DFT results

With rev-vdW-DF2, we obtain for NiCp adsorbed on Ni(111) a shortest bond from adsorbate Ni to surface Ni of 2.32 angstrom, a Ni–C bond distance in the adsorbate of 2.10 angstrom and a length of the C–C bond in the adsorbed state of 1.43 angstrom.
With rev-vdW-DF2, we obtain for NiCp adsorbed on Al/Ni-terminated NiAl(110) a shortest bond from adsorbate Ni to surface Ni of 2.39 angstrom, a d_min(Ni–Al), adsorbate Ni to surface Al of 2.45 angstrom, a max. Ni-C bond length (adsorbate) of 2.12 angstrom and a length of the C–C bond in the adsorbed state of 1.43 angstrom.